DFT results

We ran DFT-HSE06 on Hg2ZnSe2Br2 (#5) and found that its theoretical energy band gap is 2.2 eV.
We ran r2SCAN+U on AuV3O6 (C2/m) and found that its E_form is -2.2 eV/atom.
We ran DFT-r2SCAN on Ti2Fe4GeSb (#123) and found that its E_form is -0.2 eV/atom.
When ZnSnS (P21) is calculated with r2SCAN+rVV10, the volume is 24 A^3/atom.
We ran DFT-r2SCAN on RaAg2Au4 (C2/c) and found that its volume is 23 A^3/atom.
We ran DFT-r2SCAN on CaCo2AlSi2 (#63) and found that its E_form is -0.5 eV/atom.
We ran r2SCAN+rVV10 on La2Ag8Sn2O11 (#1) and found that its E_form is -1.4 eV/atom.
We ran r2SCAN+rVV10 on Hf2SnW2Se10 (#149) (no spin) and found that its volume is 25 A^3/atom.